DFT results

With r2SCAN, we obtain for Y3Zn3Ge (Imm2) (remark: metallic, and in good metals electrons carry most of the heat) a B/G of 1.63, a longitudinal sound velocity of 4.78 km/s, a S-wave velocity V_S of 2.78 km/s, an average elastic wave velocity v_m of 3.08 km/s, a T_Debye of 326 K and a minimum lattice thermal conductivity κ_min of 0.73 W/mK.
With r2SCAN, we obtain for Cu6Ba2As5 (I4/mmm, no. 139) (remark: metallic, and in good metals electrons carry most of the heat) a B/G of 2.39, a longitudinal sound velocity of 3.99 km/s, a S-wave velocity V_S of 2.07 km/s, an average elastic wave velocity v_m of 2.31 km/s, a T_Debye of 256 K and a minimum lattice thermal conductivity κ_min of 0.62 W/mK.
Calculations on Al4Au4Mg5 (I4/m, no. 87) with r2SCAN (remark: metallic, and in good metals electrons carry most of the heat) yield a B/G of 2.66, a longitudinal sound velocity of 4.22 km/s, a S-wave velocity V_S of 2.11 km/s, an average elastic wave velocity v_m of 2.37 km/s, a T_Debye of 267 K and a minimum lattice thermal conductivity κ_min of 0.67 W/mK.
Calculations on Fe7P4 (P-6m2, no. 187) with r2SCAN (remark: metallic, and in good metals electrons carry most of the heat) yield a B/G of 1.79, a longitudinal sound velocity of 6.42 km/s, a S-wave velocity V_S of 3.63 km/s, an average elastic wave velocity v_m of 4.04 km/s, a T_Debye of 532 K and a minimum lattice thermal conductivity κ_min of 1.5 W/mK.
With r2SCAN, we obtain for In5CuS8 thiospinel a B/G of 2.66, a longitudinal sound velocity of 4.89 km/s, a S-wave velocity V_S of 2.45 km/s, an average elastic wave velocity v_m of 2.74 km/s, a T_Debye of 291 K and a minimum lattice thermal conductivity κ_min of 0.69 W/mK.
Calculations on Ti2ZrMg3N6 (C2/m, no. 12) with r2SCAN yield a B/G of 1.35, a longitudinal sound velocity of 9.42 km/s, a S-wave velocity V_S of 5.75 km/s, an average elastic wave velocity v_m of 6.35 km/s, a T_Debye of 868 K and a minimum lattice thermal conductivity κ_min of 2.5 W/mK.
With r2SCAN, we obtain for BaSiB2Se6 (P1, no. 1) a B/G of 1.63, a longitudinal sound velocity of 3.95 km/s, a S-wave velocity V_S of 2.29 km/s, an average elastic wave velocity v_m of 2.55 km/s, a T_Debye of 267 K and a minimum lattice thermal conductivity κ_min of 0.59 W/mK.
With r2SCAN+rVV10, we obtain for BiAuCl6 (P-1) a B/G of 2.00, a longitudinal sound velocity of 2.55 km/s, a S-wave velocity V_S of 1.40 km/s, an average elastic wave velocity v_m of 1.56 km/s, a T_Debye of 156 K and a minimum lattice thermal conductivity κ_min of 0.34 W/mK.
With r2SCAN+rVV10, we obtain for Bi2CoTm6 (P-62m, no. 189) (remark: metallic, and in good metals electrons carry most of the heat) a B/G of 1.86, a longitudinal sound velocity of 3.28 km/s, a S-wave velocity V_S of 1.84 km/s, an average elastic wave velocity v_m of 2.05 km/s, a T_Debye of 206 K and a minimum lattice thermal conductivity κ_min of 0.44 W/mK.
With r2SCAN, we obtain for SnAgLa3S7 (P63, no. 173) a B/G of 2.06, a longitudinal sound velocity of 4.47 km/s, a S-wave velocity V_S of 2.43 km/s, an average elastic wave velocity v_m of 2.71 km/s, a T_Debye of 280 K and a minimum lattice thermal conductivity κ_min of 0.62 W/mK.
Calculations on hannayite ((NH4)2Mg3(HPO4)4·8H2O) with r2SCAN+rVV10 yield a B/G of 2.17, a longitudinal sound velocity of 6.30 km/s, a S-wave velocity V_S of 3.37 km/s, an average elastic wave velocity v_m of 3.76 km/s, a T_Debye of 554 K and a minimum lattice thermal conductivity κ_min of 1.8 W/mK.
With r2SCAN, we obtain for SrBa2B18 (P4/mmm, no. 123) a B/G of 1.14, a longitudinal sound velocity of 9.00 km/s, a S-wave velocity V_S of 5.72 km/s, an average elastic wave velocity v_m of 6.29 km/s, a T_Debye of 844 K and a minimum lattice thermal conductivity κ_min of 2.3 W/mK.
Calculations on AlZnTi4O2 (P-6m2, no. 187) with r2SCAN (remark: metallic, and in good metals electrons carry most of the heat) yield a B/G of 1.64, a longitudinal sound velocity of 7.55 km/s, a S-wave velocity V_S of 4.38 km/s, an average elastic wave velocity v_m of 4.86 km/s, a T_Debye of 618 K and a minimum lattice thermal conductivity κ_min of 1.7 W/mK.
With r2SCAN+U, we obtain for Bi2Fe4O9 (Pbam) a B/G of 1.96, a longitudinal sound velocity of 4.85 km/s, a S-wave velocity V_S of 2.67 km/s, an average elastic wave velocity v_m of 2.98 km/s, a T_Debye of 370 K and a minimum lattice thermal conductivity κ_min of 0.99 W/mK.
With r2SCAN+rVV10, we obtain for beryllium selenide (P-3m1, no. 164) a B/G of 1.71, a longitudinal sound velocity of 4.05 km/s, a S-wave velocity V_S of 2.32 km/s, an average elastic wave velocity v_m of 2.58 km/s, a T_Debye of 290 K and a minimum lattice thermal conductivity κ_min of 0.69 W/mK.
Calculations on LaIr2GaSi (I4mm) with r2SCAN (remark: metallic, and in good metals electrons carry most of the heat) yield a B/G of 1.62, a longitudinal sound velocity of 4.79 km/s, a S-wave velocity V_S of 2.78 km/s, an average elastic wave velocity v_m of 3.09 km/s, a T_Debye of 349 K and a minimum lattice thermal conductivity κ_min of 0.83 W/mK.
Calculations on Ba3Al11 (Immm) with r2SCAN (remark: metallic, and in good metals electrons carry most of the heat) yield a B/G of 1.52, a longitudinal sound velocity of 5.10 km/s, a S-wave velocity V_S of 3.02 km/s, an average elastic wave velocity v_m of 3.35 km/s, a T_Debye of 348 K and a minimum lattice thermal conductivity κ_min of 0.75 W/mK.
Calculations on Ti4IrPd3 (P4/mmm) with r2SCAN (remark: metallic, and in good metals electrons carry most of the heat) yield a B/G of 2.61, a longitudinal sound velocity of 5.35 km/s, a S-wave velocity V_S of 2.70 km/s, an average elastic wave velocity v_m of 3.02 km/s, a T_Debye of 362 K and a minimum lattice thermal conductivity κ_min of 0.97 W/mK.
With r2SCAN, we obtain for TaFeRuIr (Pmmm) (remark: metallic, and in good metals electrons carry most of the heat) a B/G of 2.46, a longitudinal sound velocity of 5.05 km/s, a S-wave velocity V_S of 2.59 km/s, an average elastic wave velocity v_m of 2.91 km/s, a T_Debye of 356 K and a minimum lattice thermal conductivity κ_min of 0.96 W/mK.
With r2SCAN, we obtain for Al4Sb2O9 (Pbam, no. 55) a B/G of 1.55, a longitudinal sound velocity of 7.04 km/s, a S-wave velocity V_S of 4.15 km/s, an average elastic wave velocity v_m of 4.60 km/s, a T_Debye of 603 K and a minimum lattice thermal conductivity κ_min of 1.7 W/mK.
With r2SCAN, we obtain for ZnPtNi4 (Cmmm, no. 65) (remark: metallic, and in good metals electrons carry most of the heat) a B/G of 2.44, a longitudinal sound velocity of 5.18 km/s, a S-wave velocity V_S of 2.67 km/s, an average elastic wave velocity v_m of 2.99 km/s, a T_Debye of 391 K and a minimum lattice thermal conductivity κ_min of 1.1 W/mK.
With r2SCAN, we obtain for Cs2CeO3 (Cmc21) a B/G of 2.67, a longitudinal sound velocity of 3.26 km/s, a S-wave velocity V_S of 1.63 km/s, an average elastic wave velocity v_m of 1.83 km/s, a T_Debye of 189 K and a minimum lattice thermal conductivity κ_min of 0.44 W/mK.
With r2SCAN, we obtain for ScNiZn5 (P4/mmm) (remark: metallic, and in good metals electrons carry most of the heat) a B/G of 2.08, a longitudinal sound velocity of 4.85 km/s, a S-wave velocity V_S of 2.62 km/s, an average elastic wave velocity v_m of 2.93 km/s, a T_Debye of 350 K and a minimum lattice thermal conductivity κ_min of 0.90 W/mK.
With r2SCAN, we obtain for Al2CuPdLa (P4/nmm, no. 129) (remark: metallic, and in good metals electrons carry most of the heat) a B/G of 2.88, a longitudinal sound velocity of 4.63 km/s, a S-wave velocity V_S of 2.26 km/s, an average elastic wave velocity v_m of 2.53 km/s, a T_Debye of 282 K and a minimum lattice thermal conductivity κ_min of 0.71 W/mK.